Calculated properties

r2SCAN+rVV10 gives an O vacancy near the interface of SiO2 on the polar faces of 4H-SiC (model 3) (0.6 Å into the amorphous SiO2 from interface 2, the C face, (000-1), of 4H-SiC against SiO2, total charge 0, reaction: Si-C + H2O → Si-OH + H-C) (remark: one path at one site in one model; the bonds that change differ from those named; may include a change elsewhere in the stack; not checked against measurements) an initial-state energy on the reaction path, measured from the bare neutral site and isolated H2O of -0.48 eV, a ΔETS vs. neutral site + H2O(g) of 2.53 eV and a ΔEFS vs. neutral site + H2O(g) of -0.62 eV.
hybrid DFT (HSE06) gives a regular Si–N bond in the interfacial region of Si4O5N2 on Si(001) (0.9 Å into the Si from interface 1, total charge 0, reaction: Si-N + H2O → Si-OH + H-N) (remark: one path at one site in one model; the bonds that change differ from those named; not checked against measurements) an initial-state energy on the reaction path, measured from the bare neutral site and isolated H2O of -0.22 eV, a ΔETS vs. neutral site + H2O(g) of 3.64 eV and a ΔEFS vs. neutral site + H2O(g) of 1.28 eV.
hybrid DFT (HSE06) gives the oxygen vacancy near the interface of a HfO2/SiO2 bilayer on (001)-oriented Si0.75Ge0.25 strained to the lattice parameter of Si (1.2 Å into the amorphous SiO2 from interface 1, the upper (001) face of Si0.75Ge0.25 against SiO2, total charge 0, reaction: Si-Si + H2O → Si-OH + H-Si) (remark: one path at one site in one model; may include a change elsewhere in the stack; not checked against measurements) an initial-state energy on the reaction path, measured from the bare neutral site and isolated H2O of -0.07 eV, a ΔETS vs. neutral site + H2O(g) of 0.50 eV and a ΔEFS vs. neutral site + H2O(g) of -2.13 eV.
RPBE predicts that a regular Si-O bond near the interface of HfSiO4 on Si(001) (0.1 Å into the Si from interface 1, the upper (001) face of Si against HfSiO4, total charge 0, reaction: among the atoms of Si-O + H2O, a step that breaks O-H and forms Si-O and O-H) (remark: one path at one site in one model; not checked against measurements) has an initial-state energy on the reaction path, measured from the bare neutral site and isolated H2O of 0.66 eV and a ΔEFS vs. neutral site + H2O(g) of 1.75 eV.